[WC] Cu3Se2 (copper selenide) (P-421m), substitutional chlorine on the selenium site (Cl_Se), 25% Cl: N(E) within ~0.4 eV of EF = 0.475 states/eV per atom
[DFT (PBEsol)] BaCaSn2O6 (barium calcium tin oxide) (I-42m) (remark: doubtful): mean atomic volume = 13 Å³/atom
[DFT (PBEsol)] O6Pb2SSe (Pm): bulk modulus B = 55 GPa
[PET-MAD-S 1.6+D3(BJ) (machine-learned potential)] Sc2AlIn3N6 (scandium aluminum indium nitride) (Cm): polycrystalline shear modulus in the Voigt-Reuss-Hill approximation = 57.68 GPa, Young's modulus (Voigt–Reuss–Hill average) = 153.4 GPa, maximum zone-centre phonon frequency ω_max of the modelled cell = 650.3 cm⁻¹, ΔH_mix relative to ScInN2 (R3m) and AlInN2 (R3m) = 1.227 meV/atom, Poisson's ratio from the Hill-averaged bulk and shear moduli = 0.330, polycrystalline longitudinal sound velocity = 6.530 km s⁻¹
[r2SCAN+SOC] Pb4SnSe5 (lead tin selenide) (C2/m), neutral vacant lead site (Va_Pb) (site 2 of 2), 30-atom cell, from the pure elements (remark: doubtful: it includes the strain energy of another functional's geometry): E_form = 1.5 eV
[EAM (force field)] TiTaWMo (Cmm2) (remark: without LO-TO splitting): highest-frequency Γ mode without LO–TO splitting = 270 cm⁻¹
[DFT (PBE)] AsGa5N2P2 (Cm): N(E) within ~0.4 eV of EF = 0.030 states/eV per atom, ΔH_mix relative to Ga5P4As (Cm) and Ga5N4As (Cm) = 78.95 meV/atom
[r2SCAN meta-GGA] ScAgGe (scandium silver germanide) (P-62m), (10-10) slab, 15.7 Å film: N(E) within ~0.2 eV of EF = 0.334 states/eV per atom